Formula	Space group	Theory	Result
ZnInAlTe<sub>2</sub>Se<sub>2</sub>	No. 1	r2SCAN+rVV10 and r2SCAN	max. longitudinal piezo coefficient e 0.18 C/m²; longitudinal piezoelectric d constant maximised over direction 2.9 pC/N; highest piezoelectric d constant for shear deformation 5.2 pC/N; magnitude of the hydrostatic piezoelectric coefficient d<sub>h</sub> 0.4 pC/N; effective g<sub>33</sub> along the optimum direction 32.4 mV m/N; square of the maximum thickness-mode electromechanical coupling factor 0.4 %
BaCa2SbAs	P4mm	r2SCAN+rVV10 and r2SCAN	max. longitudinal piezo coefficient e 0.56 C/m²; longitudinal piezoelectric d constant maximised over direction 40.5 pC/N; highest piezoelectric d constant for shear deformation 43.1 pC/N; magnitude of the hydrostatic piezoelectric coefficient d<sub>h</sub> 9.5 pC/N; effective g<sub>33</sub> along the optimum direction 361 mV m/N; square of the maximum thickness-mode electromechanical coupling factor 10.6 %
HgB4O7	Pmn21	r2SCAN meta-GGA	max. longitudinal piezo coefficient e 1.34 C/m²; longitudinal piezoelectric d constant maximised over direction 6.0 pC/N; highest piezoelectric d constant for shear deformation 11.2 pC/N; magnitude of the hydrostatic piezoelectric coefficient d<sub>h</sub> 8.1 pC/N; effective g<sub>33</sub> along the optimum direction 50.3 mV m/N; square of the maximum thickness-mode electromechanical coupling factor 5.4 %
copper aluminum telluride (CuAlTe<sub>2</sub>)	No. 122	r2SCAN+rVV10 and r2SCAN	max. longitudinal piezo coefficient e 0.03 C/m²; longitudinal piezoelectric d constant maximised over direction 0.4 pC/N; highest piezoelectric d constant for shear deformation 0.8 pC/N; magnitude of the hydrostatic piezoelectric coefficient d<sub>h</sub> 0.0 pC/N; effective g<sub>33</sub> along the optimum direction 4.7 mV m/N; square of the maximum thickness-mode electromechanical coupling factor 0.0 %
Hg<sub>3</sub>Se<sub>2</sub>Cl<sub>2</sub>	No. 199	r2SCAN+rVV10 and r2SCAN	max. longitudinal piezo coefficient e 0.25 C/m²; longitudinal piezoelectric d constant maximised over direction 11.9 pC/N; highest piezoelectric d constant for shear deformation 20.6 pC/N; magnitude of the hydrostatic piezoelectric coefficient d<sub>h</sub> 0.0 pC/N; effective g<sub>33</sub> along the optimum direction 91.8 mV m/N; square of the maximum thickness-mode electromechanical coupling factor 1.2 %
ordered WTe<sub>0.5</sub>Se<sub>1.5</sub>	No. 156	r2SCAN+rVV10 and r2SCAN	max. longitudinal piezo coefficient e 0.15 C/m²; longitudinal piezoelectric d constant maximised over direction 3.1 pC/N; highest piezoelectric d constant for shear deformation 2.3 pC/N; magnitude of the hydrostatic piezoelectric coefficient d<sub>h</sub> 3.0 pC/N; effective g<sub>33</sub> along the optimum direction 50.1 mV m/N; square of the maximum thickness-mode electromechanical coupling factor 0.7 %
BeSnAsP	No. 9	r2SCAN meta-GGA	max. longitudinal piezo coefficient e 0.12 C/m²; longitudinal piezoelectric d constant maximised over direction 0.8 pC/N; highest piezoelectric d constant for shear deformation 1.1 pC/N; magnitude of the hydrostatic piezoelectric coefficient d<sub>h</sub> 0.7 pC/N; effective g<sub>33</sub> along the optimum direction 7.5 mV m/N; square of the maximum thickness-mode electromechanical coupling factor 0.1 %
Y<sub>2</sub>VO<sub>4</sub>(AsO<sub>4</sub>)	No. 119	r2SCAN meta-GGA	max. longitudinal piezo coefficient e 0.07 C/m²; longitudinal piezoelectric d constant maximised over direction 0.8 pC/N; highest piezoelectric d constant for shear deformation 2.6 pC/N; magnitude of the hydrostatic piezoelectric coefficient d<sub>h</sub> 0.0 pC/N; effective g<sub>33</sub> along the optimum direction 8.8 mV m/N; square of the maximum thickness-mode electromechanical coupling factor 0.0 %
Cs<sub>3</sub>B<sub>6</sub>H<sub>12</sub>Se<sub>4</sub>Br	No. 186	r2SCAN meta-GGA	max. longitudinal piezo coefficient e 0.10 C/m²; longitudinal piezoelectric d constant maximised over direction 4.5 pC/N; highest piezoelectric d constant for shear deformation 4.6 pC/N; magnitude of the hydrostatic piezoelectric coefficient d<sub>h</sub> 1.8 pC/N; effective g<sub>33</sub> along the optimum direction 94.0 mV m/N; square of the maximum thickness-mode electromechanical coupling factor 0.8 %
germania (GeO<sub>2</sub>)	No. 119	r2SCAN meta-GGA	max. longitudinal piezo coefficient e 0.20 C/m²; longitudinal piezoelectric d constant maximised over direction 4.7 pC/N; highest piezoelectric d constant for shear deformation 9.7 pC/N; magnitude of the hydrostatic piezoelectric coefficient d<sub>h</sub> 0.0 pC/N; effective g<sub>33</sub> along the optimum direction 111 mV m/N; square of the maximum thickness-mode electromechanical coupling factor 1.7 %
Na<sub>3</sub>Gd(CO<sub>3</sub>)<sub>3</sub>	No. 40	r2SCAN and HSE06	max. longitudinal piezo coefficient e 0.24 C/m²; longitudinal piezoelectric d constant maximised over direction 3.5 pC/N; highest piezoelectric d constant for shear deformation 6.2 pC/N; magnitude of the hydrostatic piezoelectric coefficient d<sub>h</sub> 0.5 pC/N; effective g<sub>33</sub> along the optimum direction 56.5 mV m/N; square of the maximum thickness-mode electromechanical coupling factor 0.8 %
K2SmP2S7	C2	r2SCAN+rVV10 and r2SCAN	max. longitudinal piezo coefficient e 0.16 C/m²; longitudinal piezoelectric d constant maximised over direction 3.5 pC/N; effective g<sub>33</sub> along the optimum direction 44.0 mV m/N; square of the maximum thickness-mode electromechanical coupling factor 0.6 %; maximum thickness-shear-mode (TSM) coupling coefficient k² 0.7 %; thin-film piezo coefficient e31f (max.) 0.10 C/m²
SrCa<sub>2</sub>WN<sub>4</sub>	No. 31	r2SCAN meta-GGA	max. longitudinal piezo coefficient e 1.32 C/m²; longitudinal piezoelectric d constant maximised over direction 47.2 pC/N; highest piezoelectric d constant for shear deformation 57.5 pC/N; magnitude of the hydrostatic piezoelectric coefficient d<sub>h</sub> 14.0 pC/N; effective g<sub>33</sub> along the optimum direction 259 mV m/N; square of the maximum thickness-mode electromechanical coupling factor 17.1 %
Cu<sub>2</sub>CrS<sub>4</sub>	No. 111	r2SCAN+rVV10 and r2SCAN	max. longitudinal piezo coefficient e 0.11 C/m²; longitudinal piezoelectric d constant maximised over direction 4.7 pC/N; highest piezoelectric d constant for shear deformation 8.7 pC/N; magnitude of the hydrostatic piezoelectric coefficient d<sub>h</sub> 0.0 pC/N; effective g<sub>33</sub> along the optimum direction 62.6 mV m/N; square of the maximum thickness-mode electromechanical coupling factor 0.4 %
Y<sub>6</sub>NiSi<sub>2</sub>S<sub>14</sub>	No. 143	r2SCAN and PBEsol+U	max. longitudinal piezo coefficient e 2.05 C/m²; longitudinal piezoelectric d constant maximised over direction 66.1 pC/N; highest piezoelectric d constant for shear deformation 72.7 pC/N; magnitude of the hydrostatic piezoelectric coefficient d<sub>h</sub> 13.1 pC/N; effective g<sub>33</sub> along the optimum direction 186 mV m/N; square of the maximum thickness-mode electromechanical coupling factor 22.1 %
CaCoOS	No. 186	r2SCAN and HSE06	max. longitudinal piezo coefficient e 0.42 C/m²; longitudinal piezoelectric d constant maximised over direction 4.9 pC/N; highest piezoelectric d constant for shear deformation 8.5 pC/N; magnitude of the hydrostatic piezoelectric coefficient d<sub>h</sub> 2.9 pC/N; effective g<sub>33</sub> along the optimum direction 48.1 mV m/N; square of the maximum thickness-mode electromechanical coupling factor 1.5 %
selenium (Se)	No. 20	r2SCAN+rVV10 and r2SCAN	max. longitudinal piezo coefficient e 0.24 C/m²; longitudinal piezoelectric d constant maximised over direction 24.3 pC/N; magnitude of the hydrostatic piezoelectric coefficient d<sub>h</sub> 0.0 pC/N; effective g<sub>33</sub> along the optimum direction 303 mV m/N; square of the maximum thickness-mode electromechanical coupling factor 3.3 %; maximum thickness-shear-mode (TSM) coupling coefficient k² 12.0 %
CaZnSi<sub>2</sub>N<sub>4</sub>	No. 82	r2SCAN meta-GGA	max. longitudinal piezo coefficient e 0.97 C/m²; longitudinal piezoelectric d constant maximised over direction 4.6 pC/N; highest piezoelectric d constant for shear deformation 13.8 pC/N; magnitude of the hydrostatic piezoelectric coefficient d<sub>h</sub> 0.0 pC/N; effective g<sub>33</sub> along the optimum direction 40.4 mV m/N; square of the maximum thickness-mode electromechanical coupling factor 2.6 %
CsSiB<sub>3</sub>O<sub>7</sub>	No. 33	r2SCAN meta-GGA	max. longitudinal piezo coefficient e 0.12 C/m²; longitudinal piezoelectric d constant maximised over direction 2.1 pC/N; highest piezoelectric d constant for shear deformation 5.3 pC/N; magnitude of the hydrostatic piezoelectric coefficient d<sub>h</sub> 0.2 pC/N; effective g<sub>33</sub> along the optimum direction 44.9 mV m/N; square of the maximum thickness-mode electromechanical coupling factor 0.2 %
MgAl2SiN4	I-42m	r2SCAN meta-GGA	max. longitudinal piezo coefficient e 0.71 C/m²; longitudinal piezoelectric d constant maximised over direction 2.0 pC/N; highest piezoelectric d constant for shear deformation 5.2 pC/N; magnitude of the hydrostatic piezoelectric coefficient d<sub>h</sub> 0.0 pC/N; effective g<sub>33</sub> along the optimum direction 27.5 mV m/N; square of the maximum thickness-mode electromechanical coupling factor 1.6 %
half-Heusler LiAlSi	-	r2SCAN meta-GGA	max. longitudinal piezo coefficient e 0.55 C/m²; longitudinal piezoelectric d constant maximised over direction 4.2 pC/N; highest piezoelectric d constant for shear deformation 7.3 pC/N; magnitude of the hydrostatic piezoelectric coefficient d<sub>h</sub> 0.0 pC/N; effective g<sub>33</sub> along the optimum direction 27.8 mV m/N; square of the maximum thickness-mode electromechanical coupling factor 1.3 %
In<sub>5</sub>S<sub>5</sub>Br	No. 31	r2SCAN meta-GGA	max. longitudinal piezo coefficient e 0.29 C/m²; longitudinal piezoelectric d constant maximised over direction 6.6 pC/N; highest piezoelectric d constant for shear deformation 6.1 pC/N; magnitude of the hydrostatic piezoelectric coefficient d<sub>h</sub> 7.6 pC/N; effective g<sub>33</sub> along the optimum direction 39.2 mV m/N; square of the maximum thickness-mode electromechanical coupling factor 1.3 %
CdGaSbS	No. 160	r2SCAN+rVV10 and r2SCAN	max. longitudinal piezo coefficient e 0.23 C/m²; longitudinal piezoelectric d constant maximised over direction 2.0 pC/N; highest piezoelectric d constant for shear deformation 1.7 pC/N; magnitude of the hydrostatic piezoelectric coefficient d<sub>h</sub> 2.2 pC/N; effective g<sub>33</sub> along the optimum direction 19.2 mV m/N; square of the maximum thickness-mode electromechanical coupling factor 0.5 %
manganese(II) hexafluoroarsenate (Mn(AsF<sub>6</sub>)<sub>2</sub>)	No. 122	r2SCAN+U and HSE06	max. longitudinal piezo coefficient e 0.00 C/m²; magnitude of the hydrostatic piezoelectric coefficient d<sub>h</sub> 0.0 pC/N; square of the maximum thickness-mode electromechanical coupling factor 0.0 %; maximum thickness-shear-mode (TSM) coupling coefficient k² 0.1 %; thin-film piezo coefficient e31f (max.) 0.03 C/m²; maximum thin-film energy harvesting figure of merit 0 GPa